First-principles data

* Cu2O(100) with 5.6 bridging OH per 100 Å² (model for the native oxide on copper), bis(ethylcyclopentadienyl)ruthenium adsorbed on a full inhibitor layer of acetic acid (bound by AcOH + OH* → C2H3O2* + H2O; 5.6 per nm²), less one molecule per cell,, 1.43 nm² supercell, gas pressure 10 Pa: transition-state theory on HSE06-D3(BJ)//r2SCAN+rVV10 (remark: not checked against measurements; with estimated vibrations) log10 θ_eq of the intact molecule at 250 °C, neglecting reactions -7.5
* amorphous Si3N4 with 4.3 NH2 and 4.3 NH per nm², phenol adsorbed, 1.16 nm² cell: r2SCAN+rVV10 (remark: one patch of a glass that a learned potential made; the slab has a lower form) adsorption-induced change in cell dipole moment, positive with the positive end outward -0.24 e Å, ZPE correction to the adsorption energy 0.06 eV, harmonic-limit adsorption entropy at 250 °C, 1 bar -184 J/(mol K)
* SiH2N(CH3)2 adsorbed on Si-terminated ZrSi2(021) (axes c < a < b): rev-vdW-DF2 (remark: this method missed its lab check) formation energy (gas-phase reference states: CH4, NH3, SiH4, H2) 0.26 eV
* methylated silica glass (SiCOH) with three Si atoms for every two methyl groups (simulation cell Si27C18O45H54), reaction Si-CH3 + H2S → Si-SH + CH4 of one molecule with one Si-CH3 bond, one bond selected for low E_TS, r = 1.84 Å, θ(Si–C–X) = 109°/112°/112°, nearest neighbors of attacked Si: 3 O and 1 C, of leaving C: 3 H and 1 Si: r2SCAN+rVV10 (remark: the glass is a bond-switching model) ZPVE contribution to the reactant-complex energy (w.r.t. the infinitely separated molecule and glass) 0.06 eV, transition-state ΔZPE with respect to the free molecule and the bare glass 0.02 eV, ZPE correction to the reaction energy (relative to the free gas and the empty glass, by-product removed to the gas phase) 0.07 eV
* corundum-type Ga2O3, Ge(Ga) center: DD-RSH-CAM (remark: this method missed its lab check) most positive thermodynamically stable charge state 1 e, q_min (lowest stable charge state) 0.00 e
* Rh(C2H4)2Cp adsorbed on Rh(211): rev-vdW-DF2 (remark: some starts fell apart, so it may be short-lived) zero-point energy change on adsorption (ΔZPE) -0.1 eV, adsorbate net charge from Bader charge analysis -0.12 e, work-function difference between the surface with and without the adsorbate, one adsorbate per 1.78 nm² -0.69 eV, harmonic ν_max of the adsorbate 3111 cm⁻¹
* the reaction SiH* → H* + Si* on Mo(110) precovered with 14.3 Si per nm², 1.12 nm² cell: r2SCAN+rVV10//rev-vdW-DF2 (remark: not checked against measurements; the surface itself rearranges; the layer rearranges into a higher form than its reference, and a lower one may exist) ΔE_rxn (species adsorbed separately) -0.30 eV
* baddeleyite-type HfO2, Hf(i) center, lowest formation energy configuration for each q: DFT (r2SCAN) (remark: not checked against measurements) relaxation volume at charge +2, Fermi level at the top of the valence band 15.0 Å^3, ΔV_rel (q = +2, E_F = E_C) 16.8 Å^3, slope of defect formation energy vs. (001) biaxial tensile strain, charge state +2, Fermi level at VBM -168 meV/%, slope of defect formation energy vs. tensile strain, uniaxial stress along [100], charge +2, Fermi level at the valence band edge -5 meV/%
* a-SiO2 (free OH areal density 1.4 nm⁻²), one impact of a neutral 35 eV Ar atom, incident along the normal, aimed at a point 0.1 Å from the highest Si atom, on a line that passes 1.28 Å from O at the top and 1.96 Å from H 0.1 Å above the top, slab at 0 K: r2SCAN molecular dynamics (remark: one trajectory, not a mean; a learned potential made the glass) residual kinetic energy of the retained atoms when the run ends at 211 fs 9.91 eV, final ΔE_pot (t = 211 fs) 18.23 eV, time-integrated power lost through damping to the surrounding solid at the end of the 211 fs trajectory 3.45 eV
* Al⁻ + NCO channel in DEA to Al(NCO) in the gas phase: B2GP-PLYP-D3(BJ)//ωB97X-D3(BJ) (remark: not checked against measurements) thermochemical threshold at 0 K 5.08 eV
* pristine Ru(0001) compared with an amorphous Si3N4 surface carrying 4.3 NH2 and 4.3 NH groups per nm², initial uptake of bis(ethylcyclopentadienyl)ruthenium after the inhibitor thiophene (100 Pa; a layer with a one-molecule gap in each cell wherever it stays), precursor gas at 10 Pa: transition-state theory on optB88-vdW//r2SCAN+rVV10 (no better than guessing on published processes) (remark: r2SCAN+rVV10 missed its lab check on sticking probabilities; first steps on ideal surfaces, not a film's selectivity; one patch of a glass that a learned potential made; the slab has a lower form; this approach missed its lab check on selectivity; uptake on Ru(0001) may be too high; uptake on Si3N4 is rough) log10[uptake rate on Ru(0001) / uptake rate on Si3N4] at 150 °C 20.3, log10[uptake rate on Ru(0001) / uptake rate on Si3N4] at 250 °C 17.0, log10[uptake rate on Ru(0001) / uptake rate on Si3N4] at 350 °C 14.4
* Ge2 La1 Pd2 (I4/mmm, tetragonal), r2SCAN-optimized geometry: HSE06 + Boltzmann transport with a constant mean free path (remark: not checked against measurements) transverse ordinary magnetoresistance Δρ/ρ_0 (three-axis mean, B × mean free path = 100 T·nm) 0.69 %, transverse ordinary magnetoresistance Δρ/ρ_0 (three-axis mean, B × mean free path = 1000 T·nm) 19 %, orbital Δρ_∥/ρ_0 averaged over three axes at Bℓ = 100 T·nm 0.21 %, orbital Δρ_∥/ρ_0 averaged over three axes at Bℓ = 1000 T·nm 7.7 %
* Sc-doped layered hexagonal GaN (50% of cation sites, layers held flat), -2% biaxial strain relative to the wurtzite phase's (0001) plane, one Ga24Sc24N48 SQS cell: DFT (r2SCAN) (remark: not checked against measurements) relative energy with respect to the wurtzite film 308.3 meV per formula unit
* Al7 B1 N8 (Cm, monoclinic), Mo(B) center, ordered alloy: DD-RSH-CAM zero-phonon line for hole capture in charge state 0 3.72 eV, reorganisation energy λ for hole capture by a centre of charge 0 0.86 eV, mean energy of the phonons coupled to hole capture by a centre of charge 0 85 meV, lower bound on the Huang–Rhys factor S for hole capture in charge state 0 10.1, classical barrier height E_b for nonradiative h⁺ capture at q = 0 2.38 eV, luminescence band maximum for radiative capture of a hole by the defect with charge 0 2.86 eV
* amorphous In-Zn oxide (In:Zn = 1:2), Zn atom (bonded to 4 O at 1.93 to 2.09 Å), defect-free, quenched sample 1: r2SCAN with semicore states (remark: such values missed their lab check; a learned potential made the glass) C_Q(⁶⁷Zn) 23.8 MHz
* amorphous Ga-Zn oxide (Ga:Zn = 1:2), O atom (bonded to 1 Ga and 3 Zn; 3.64 Å from the defect) at interstitial H (charge +1; as a hydroxyl; nearest metals Zn at 2.5 Å, Zn at 2.5 Å, Zn at 2.5 Å, Zn at 2.9 Å and Ga at 2.9 Å): DFT (r2SCAN) (remark: not checked against measurements; a learned potential made the glass; without the cell's charged background, about 0.2 eV higher per unit of positive charge; with the core hole its sign may differ) initial-state ΔBE(O 1s) vs. the O mean in the defect-free film 0.56 eV, ΔE_B(O 1s, initial state) with respect to the same site in the defect-free cell 0.01 eV